## Cr2Ni6Pd (#12)
r2SCAN meta-GGA results
C44: 134 GPa
C55: 83.5 GPa
C66: 127 GPa
C15: 32.7 GPa
C25: 2.8 GPa
C35: -34.2 GPa

## Hf3TeBr7 (#8)
r2SCAN+rVV10 results
net magnetization: 0.00 μB per atom

## BiSc4TeSe2 (P2/m)
r2SCAN meta-GGA results
electronic density of states N(E_F) with SO coupling: 0.52 per eV per atom

## Sr2MgIr3Ga4 (#115)
r2SCAN meta-GGA results
partial DOS of Sr 4d states at E_F per eV and Sr atom: 0.38
partial DOS of Ir 5d states at E_F per eV and Ir atom: 0.54
partial DOS of Ga 4s states at E_F per eV and Ga atom: 0.068
partial DOS of Ga 4p states at E_F per eV and Ga atom: 0.51